Crystal & Symmetry & System & Theory & Remark & Result \\
\hline
Ru(0001), with a full layer of H in fcc hollows & - & C atom (in C12H31MoN4, which has no bond to the surface; bonded to 3 H and N; C-N 1.48 Å; one of 3 alike) of reacted Mo(NtBu)2(NMe2)2 (turned into C12H31MoN4 (with H from the slab, with no bond to the surface)), coverage 0.63 per nm² & r2SCAN on r2SCAN+rVV10 geometries & other products may be lower & Bader atomic charge q(C) in the electronic ground state 0.26 e; full span of initial-state C 1s XPS shifts within the set of like atoms (highest − lowest) 0.27 eV \\
bare tetragonal SrTiO3(001), SrO-ended & - & ordered monolayer of the phosphonic acid C12H27O3P (R-PO(OH)2 → RPO3H* + H*, R = dodecyl, H* on a surface anion), molecular coverage 3.3 nm⁻², 1 per periodic cell & rev-vdW-DF2 & protons moved, so the layer isn't quite the equation's product; includes a rearrangement of the surface & number of tail bonds in the gauche conformation 0 per cell; number of adsorbate–surface bonds averaged over the molecules 5 per molecule; average length of the bonds between the molecule's oxygen and surface strontium 2.66 Å \\
a-Si$_{3}$N$_{4}$ with 4.3 NH$_{2}$ sites/nm² and 4.3 NH sites/nm² & - & band of the scissor of NH2 bonded to Si (2 modes per cell) at the reacting site after the step N-H* + Hf(NMe2)4 → N-Hf(NMe2)3* + HNMe2, computational cell 1.2 nm² in area & rev-vdW-DF2 & not checked against measurements; one small patch, and a learned potential made the glass; the product may have lower forms & infrared intensity per cell for polarization perpendicular to the surface 15 km/mol \\
trigonal Nb$_{2}$N & P$\bar{3}$1m, no. 162 & C interstitial ($\mathrm{C_{i}}$), another low-energy configuration, substitutional C on the N sublattice with the ejected N left off-lattice, C with 6 Nb and 1 N neighbors and 0.14 Å from the closest N site of the perfect crystal & DFT-r2SCAN & - & q$_{Bader}$(C) -1.80 e; QTAIM atomic basin volume of C 10.4 Å³ \\
H-passivated Si(100)-2×1 surface made up of H–Si–Si–H dimers & - & band of the skeletal bend at CH bonded to two C and Ru (mixed with the antisymmetric Ru-C stretch of CH bonded to two C and Ru; the lower in wavenumber of 2 such; one mode per cell) at the reacting site after the step Si-H* + Ru(EtCp)(dmpd) → Si-Ru(EtCp)* + Hdmpd (dmpd = 2,4-dimethylpentadienyl), computational cell 1.2 nm² in area & DFT-PBEsol & not checked against measurements; the product may have lower forms & infrared intensity per cell for polarization perpendicular to the surface 0.8 km/mol \\
reaction Al(CH3CH(CH2)CH3)3F* + ZrF3* → Al(CH3CH(CH2)CH3)2F* + Zr(CH3CH(CH2)CH3)F3* on Al-terminated D023-ZrAl3(110) & - & - & r2SCAN+rVV10//rev-vdW-DF2 & the same calculation in rev-vdW-DF2 missed its lab check; the barrier may be too low, as DFT didn't follow the whole path & E$_{TS}$ − E$_{IS}$, with the reactants adsorbed separately as the initial state 0.16 eV \\
SiO$_{2}$ (amorphous, surface OH: 4.1 nm⁻²) & - & band of the Si-O stretch of OH bonded to Si (mixed with the bend of OH bonded to Si; the higher in wavenumber of 2 such; one mode per cell) at the reacting site before the step O-H* + O-Ru(C5H5)* → (O)2Ru* + CpH (earlier: RuCp2 binds at O-H and loses Cp as CpH), computational cell 1.5 nm² in area & DFT-PBEsol & one small patch, and a learned potential made the glass & ⟨d⟩ of the stretching bonds 1.602 Å \\
intermediate in the aqueous cleavage of the Ge-Ge bond of GeH2(GeH3)-GeH3 (a cluster model of germanium) by HF2⁻ & - & no further explicit waters, etchant at 1 mol/L, direct path with no adduct; at this point: with the bond broken and a new group on the center & B3LYP-D4/C-PCM & - & r(Ge–Ge_leaving) 3.825 Å; new-bond length d(Ge–F) 1.843 Å; angle between the newly bound group and the leaving group at the reaction center 168 degrees \\